Formula; Symmetry; Method; Theoretical band-gap energy [eV]
Ca6Sb2Te3; C2/m; DFT-HSE06; 1.18
Mg2In2Se5; R3m; DFT-HSE06; 0.80
AsMo3; Pm-3n; DFT-r2SCAN; 0.00
Ca2O5Pd3; Cmmm; DFT-HSE06; 1.02
KMgNaSe4Sn; P-42c; DFT-HSE06; 2.76
BaSb2P; C2/m; DFT-HSE06; 0.00
CoIn2S4; Fd-3m; DFT-HSE06; 1.97
Cs2S3Ta2Te3; Amm2; r²SCAN+rVV10; 0.00
Cd3MgS4; P-43m; r²SCAN+rVV10; 2.09
BeS2Zn; P41212; DD-RSH-CAM with spin-orbit coupling; 5.36
GaNO2Zn2; Cmc21; DFT-r2SCAN; 1.43
AlLiP2S6; C2; DD-r²SCANH; 4.24